DFT results

CuMgVO₄ (Cmcm, #63), v_Mg / r2SCAN with HSE06 band edges (remark: further charges may be stable) / double acceptor level (2-/-) above E_v: 1.37 eV / double acceptor level (2-/-) below E_c: 1.27 eV
ordered zinc-blende Si₀.₅Ge₀.₅, interstitial Sb diffusion, charge state -1 / HSE06 / barrier height for (1 1̄ 1̄) in-plane migration: 0.94 eV
InTeS(010) surface (P2₁/c, #14), top layer half a layer of S, then InTe / r2SCAN+rVV10 / isotropic part of the surface stress tensor (positive for tension): 0.0 N/m
Sr₂MgBiSb (Cmc2₁, #36), Li_Mg / r2SCAN+rVV10 with HSE06 band edges / acceptor level (-/0) above E_v: 0.03 eV / acceptor level (-/0) below E_c: 1.15 eV
zinc gallium selenide (P4̄2m, #111), F_Se / r2SCAN with HSE06 band edges / number of unpaired electrons in the +1 charge state: 0.00 / number of unpaired electrons in the 0 charge state: 1 / number of unpaired electrons in the -1 charge state: 0.00
α-quartz SiO2 (P3221), C on O's site next to interstitial F / PBE0 (remark: C_O–F_i(+3) can rearrange into a lower defect; C_O–F_i(+3) may not be converged; C_O–F_i can rearrange into a lower defect; the host may rearrange around C_O–F_i(+3); F_i(+1) can rearrange into a lower defect; F_i can rearrange into a lower defect) / binding energy E_b ((C_O–Fᵢ)³⁺ from C_O²⁺ + Fᵢ⁺, positive if bound): 4.30 eV
Ba₅Si₂N₆ (P2₁2₁2₁, #19), V_N, 4a position with (x, y, z) = (0.16, 0.74, 0.71) / r2SCAN with HSE06 band edges (remark: further charges may be stable) / number of unpaired electrons in the +3 charge state: 0.00 / number of unpaired electrons in the +2 charge state: 1 / number of unpaired electrons in the +1 charge state: 0.00
BaSi₂O₂N₂ (Pbcn, #60), Al_Si / r2SCAN with HSE06 band edges (remark: further charges may be stable) / full width at half maximum of the emission band at 300 K for electron capture at charge 0: 0.76 eV
Cd4TeSe3 (Pmm2), (010) surface, ending in CdSe over CdSe and CdSe, from the bulk band edges / HSE06 / E_vac − E_CBM: 4.64 eV
HfCrC (P6̄2m, #189) / r²SCAN / formation energy: -0.22 eV per atom
TlSeO₂F (P2₁/m, #11) / r2SCAN+rVV10 / E_exf: 18.0 meV Å⁻² / exfoliation energy: 50 meV per atom / monolayer ionization potential: 5.91 eV
Li₂RhGa (F4̄3m, #216), V_Li⁰, Wyckoff position 4a at (0, 0, 0), Li-rich limit / r²SCAN / unrelaxed defect formation energy: 1.32 eV / change in total magnetic moment: 0.0 μ_B
ScZr₂Ru₃(100) surface (P4/mmm, #123), top layer half a layer of Ru, then ScZr₂ / r²SCAN / isotropic part of the surface stress tensor (positive for tension): 1.2 N/m
MgZnO2 (R-3m), (10-17) surface, ending in half a plane of Zn over O, from the bulk band edges / HSE06 / E_vac − E_CBM: 1.53 eV
Mn2CoSn (Imm2), dilute Hf solute / r²SCAN (remark: it replaces Co; with a chemical potential of -0.48 eV for the replaced atom) / heat of solution with respect to the pure elemental solute: -0.45 eV
BiGaO₃(012) surface (Pcca, #54), top layer 2 O, then BiGa, from the bulk band edges / HSE06 / ionization potential (IP): 7.02 eV
Ba₂TmNbO₆ (Fm3̄m, #225), V_O / r2SCAN with HSE06 band edges (remark: further charges may be stable) / free-to-bound emission linewidth at 300 K (hole capture in charge state +1): 0.63 eV
Ag2GeO3 (P212121), N on O's site, site 4a at 0.19 0.64 0.71 / r2SCAN with HSE06 band edges / number of unpaired electrons in the +1 charge state: 2
Ba₅P₄(100) surface (Pnma, #62), top layer 2 Ba, then 2 Ba and P, from the bulk band edges / r2SCAN+rVV10 / E_vac − E_CBM: 1.05 eV
Ba₃Ti₂O₇ (Fmm2, #42), N_O, Wyckoff position 16e at (0.24, 0.09, 0.27) / HSE06 / acceptor level (-/0) above E_v: 1.69 eV / acceptor level (-/0) below E_c: 2.18 eV
ZnAlAsS (R3m, #160), In_Zn / r2SCAN with HSE06 band edges / number of unpaired electrons in the +1 charge state: 0.00 / number of unpaired electrons in the 0 charge state: 1 / number of unpaired electrons in the -1 charge state: 0.00
TiRh₄In₃(001) surface (I4/mmm, #139), top layer half a layer of In, then 2 Rh / r²SCAN / surface relaxation Δz of the outer In atoms (relative to the slab center, outward positive): -0.29 angstrom
HfHSeI (R3m, #160) / r2SCAN+rVV10 / calculated band gap energy E_g of the free-standing monolayer: 2.38 eV / calculated minimum direct band gap of the monolayer: 2.48 eV
famatinite-type Cu₃AsSe₄, V_As⁰, arsenic chemical potential at its upper limit / r²SCAN / unrelaxed defect formation energy: 1.94 eV / change in total magnetic moment: 0.0 μ_B